MnF3 (space group C2/c, No. 15), bands: r2scan, kelvin: 600 by r²SCAN+DMFT on the frontier bands at 600 K, paramagnetic -> paramagnet's gap by DMFT on the frontier bands 4.2 eV, paramagnet's lasting local moment along one axis by DMFT on the frontier bands 4 μB, instantaneous local moment along one axis by DMFT on the frontier bands 3.99 μB
GdLuCo2O6 (space group Pmc21, No. 26) by r²SCAN -> net moment 0.7 μB/atom
Y3Mg2CoSi3 (space group Amm2, No. 38) by r²SCAN -> density 4.31 g/cm³, energy above competing phases 65 meV/atom, cohesive energy 4.44 eV/atom, states at Fermi level 0.20 per eV per atom
SrReN3 (space group R3m, No. 160) by r²SCAN -> energy of formation -0.6 eV/atom
Na2Ca2O3 (space group I41md) by GGA-PBE -> energy of formation -2.1 eV/atom
Li3Ca4Mg5 (space group P-6m2, No. 187) by PET-MAD corrected by r²SCAN -> heat of fusion per volume of the cold crystal 0.58 kJ/cm³
(C3H7N)(C2N2S4) (space group P1) by r²SCAN+D4 -> net moment 0.0 μB/atom
Cs5AuBi2 (space group I4/mcm) by r²SCAN+rVV10 -> volume 49 Å³/atom
Sc4Ir7As6 (space group Im-3m, No. 229) by r²SCAN -> bulk modulus 187 GPa
YNi2B2C (space group I4/mmm, No. 139) by r²SCAN -> density 6.18 g/cm³, energy above competing phases -28 meV/atom, cohesive energy 6.13 eV/atom, states at Fermi level 0.55 per eV per atom
CaTm2O4 (space group Fd-3m, No. 227) by GGA-PBE -> density 6.81 g/cm³
EuBe2Si2O7 (space group C2, No. 5) by r²SCAN+U, with Eu²⁺ and U = 5 eV -> position of the lowest empty 4f level by r2SCAN+U 12.8 eV, position of the highest filled 4f level by r2SCAN+U 2.1 eV
CaGa2As2 (space group R-3m, No. 166) by r²SCAN -> bulk modulus 62 GPa
Cs2PdI2Cl4 (space group I4/mmm, No. 139) by r²SCAN+rVV10 -> calculated least direct gap 1.07 eV
CuFeVS4 (space group P-42c, No. 112) by r²SCAN -> lead of parallel spins over the best other order -30 meV per magnetic atom
U6C5As3 (space group C2/m, No. 12) by r²SCAN -> volume 18 Å³/atom
VPS3 (space group P-31m, No. 162), orbitals: P S V by r²SCAN+rVV10 -> share of V d at the top of a free layer's filled states 82 %, share of P s at the bottom of a free layer's empty states 7 %, share of P p at the bottom of a free layer's empty states 28 %, share of S s at the bottom of a free layer's empty states 8 %, share of S p at the bottom of a free layer's empty states 20 %, share of V s at the bottom of a free layer's empty states 0.0 %
YbAgSb (space group P63mc, No. 186) by r²SCAN -> net moment 0.0 μB/atom
HfPdGa (space group P-62m, No. 189) by r²SCAN -> energy of formation -0.7 eV/atom
NiMn(PO4)2 (space group C2/m) by r²SCAN -> density 4.11 g/cm³
LiCaN (space group Pnma, No. 62) by r²SCAN+rVV10 -> net moment 0.0 μB/atom
CoICl (space group Cc, No. 9), transition: Néel by r²SCAN+U fit to orders, Monte Carlo -> Néel temperature by the fit to orders 64 K
Ni4AlSi (space group Pmn21, No. 31) by r²SCAN -> energy of formation -0.5 eV/atom
Na2FeTiO4 (space group P2/m, No. 10) by r²SCAN -> density 4.16 g/cm³, energy above competing phases 63 meV/atom, cohesive energy 5.16 eV/atom, states at Fermi level 0.06 per eV per atom